DFT results

HSE06 hybrid DFT run on trigonal AlPbO3 [P-31m] finished: theoretical direct band gap = 1.438 eV
HSEsol run on monoclinic Ni4Au [C2/m] finished: theoretical band gap = 0.00 eV
PET-OMAD-S (machine-learned potential) run on rhombohedral AgAl4 [R-3m], uniaxially strained by +2% along [11-20], zero transverse strain (remark: without LO-TO splitting) finished: highest phonon wavenumber at q = 0 (without LO–TO splitting) = 313 cm⁻¹
r2SCAN meta-GGA run on trigonal Na3ClF2 [P-3m1] finished: formation energy from the elements = -2.59 eV atom⁻¹